Simulation summary

Calculations on the point defect Va_N[0] in Ca3BN3 (space group #123) with r2SCAN with the RPA's correction yield an energy of a vacancy of N with the RPA's correction of 2.99 eV.
With r2SCAN with the RPA's correction, we obtain for the point defect Va_N[0] in MgTiN2 (space group #166) an energy of a vacancy of N with the RPA's correction of 2.64 eV.